First-principles data

Compound  Symmetry  Theory  Mean plasma frequency [eV]
La2C2Cl  C2/c  r2SCAN, from the Fermi surface  2.84
Cu2PdGa  F-43m  PBE, from the Fermi surface  8.26
Nb2BAs  #194  r2SCAN, from the Fermi surface  3.13
Ni3HgSnS2  #166  r2SCAN, from the Fermi surface  2.09